Computed values

| Compound | Space group | Functional | Remark | net magnetic moment μ [Bohr magnetons per atom] |
|---|---|---|---|---|
| Al₈Ba₃ | Immm | PBE | - | 0.0 |
| KRbO | F4̄3m | r²SCAN+rVV10 | - | 0.0 |
| Ge₂AsS₂ | R3m | PBE | - | 0.0 |
| OsW₃C₃ | P3m1 | r²SCAN+rVV10 | - | 0.0 |
| BiAgS₂ | Fd3̄m | HSE06 | - | 0.0 |
| Ir₃O₇ | Immm | r2SCAN | the magnetic order is undecided | 0.1 |
| ScMgBS₄ | Pnma | r²SCANh | - | 0.0 |
| alpha-MoMnO₄ | C2/m | r²SCAN+U | - | 0.0 |
| Ni₆Si₂As | P6̄2m | PBE | - | 0.0 |
| InLi₃Rb₂Te₄ | C222 | PBE | - | 0.0 |
| FeMnTlS₃ | Pmm2 | r2SCAN | - | 0.0 |
| TiCu₂Na₂Se₄ | Pm | PBE | - | 0.0 |
| BeCs₂P₂ | Cmc2₁ | r2SCAN | - | 0.0 |
| ordered Mg₀.₅Zn₀.₅S | I4̄2d | PBE | - | 0.0 |
| Mn₂Cu₃O₅F | Cm | r²SCAN+rVV10 | - | 0.5 |
| Cr₅Li₁₃O₁₈ | Fddd | r²SCAN+U+rVV10 | the magnetic order is undecided | 0.1 |